[DFT-LDA] hexagonal FeGe (space group P6/mmm, no. 191), (10-11) surface, 10.6 Å film: net magnetic moment = 0.63 μB/atom
[r2SCAN meta-GGA] Pd₅Au₄Ag₂ (space group P-1, no. 2), (100) surface, 4.8 Å film: surface energy = 1.59 J/m2
[r2SCAN meta-GGA] Ba₃FeO₄ (space group R-3c, no. 167), Al_Fe, 1 in 4 (remark: doubtful: the moment doesn't fit the electron count, so bands are partly filled on this k-mesh): net spin moment of the cell = 11.22 μB, largest spin moment on one atom = 3.196 μB
[GGA-PBEsol] Sr₄As₂ClBr (space group P2/m, no. 10): bulk modulus = 31 GPa